DFT results

At the r2SCAN+rVV10 level, Ta2PdS6 (space group C2/m) shows a formation energy of -0.98 eV atom⁻¹.
At the r2SCAN with HSE06 band edges level, Ba on Sr's site in rock-salt SrO (space group Fm-3m) shows a ZPL (e⁻ capture at q = +1) of 4.24 eV, a lattice relaxation energy for electron capture by the +1 charge state of 0.65 eV, an average phonon energy for electron capture in charge state +1 of 39 meV, a Huang–Rhys factor S (lower bound, electron capture, q = +1) of 16.6, a classical CC-diagram barrier to nonradiative electron trapping by a defect of charge +1 of 4.96 eV and a luminescence band maximum for radiative capture of an electron by the defect with charge +1 of 3.59 eV.
At the r2SCAN level, Heusler Ni2ZrSn(1 0 0) (outermost layer ZrSn, subsurface 2 Ni) shows an E_vac − EF of 3.55 eV.
At the r2SCAN level, Ba2Nb6O15(TeO3)2(1 1 1) (space group C2/m) (outermost layer O, subsurface O, Te, O, Ba and O) shows a γ_surf of 0.66 J m-2.
At the r2SCAN with HSE06 band edges level, Al on Be's site in Na2BeB2O5 (space group C2/c) (in the growth that favours it most) shows a formation energy (charge +1, Fermi level at VBM) of -3.62 eV, a formation energy (charge 0, Fermi level at VBM) of 2.27 eV and a formation energy (charge -1, Fermi level at VBM) of 8.46 eV.
At the r2SCAN with HSE06 band edges level, the point defect Pd(Cd) in CdPdF6 (space group R-3) (remark: further charges may be stable) shows a PL band width W(300 K) for electron capture by the +1 state of 0.47 eV.
According to r2SCAN+U, Mn2In2O7 (space group Fd-3m) has a ΔE_hull of 0.0 meV/atom and a ρ of 6.50 g/cm³.
According to r2SCAN, SrGa2S4(0 2 3) (space group Cccm) (outermost layer a half-occupied layer of Ga2S2, subsurface S) has an E − E_VBM of occupied surface states of 0.78 eV and an average surface stress (fxx + fyy)/2 (positive in tension) of 0.4 N/m.
According to r2SCAN, CaWO4(0 1 0) (space group P2/c) (outermost layer 2 O, subsurface Ca) has a γ_surf of 0.42 J m-2.
According to HSE06, La3YO6(14-50) (space group R-3) (outermost layer O, subsurface LaO, from the bulk band edges) has an electron affinity of -0.21 eV.
At the r2SCAN with HSE06 band edges level, the point defect Mn(Al) in grossular (Ca3Al2Si3O12) (in the growth regime where the defect forms most readily) shows a formation energy (charge +1, Fermi level at VBM) of -2.61 eV, a formation energy (charge 0, Fermi level at VBM) of 0.21 eV, a formation energy (charge -1, Fermi level at VBM) of 4.20 eV and a formation energy (charge -2, Fermi level at VBM) of 11.65 eV.
According to r2SCAN with HSE06 band edges, Dy on Ba's site in Ba2GaNbO6 (space group Fm-3m) (in the growth that favours it most) (remark: further charges may be stable) has a formation energy (charge +1, Fermi level at VBM) of -1.69 eV and a formation energy (charge 0, Fermi level at VBM) of 2.33 eV.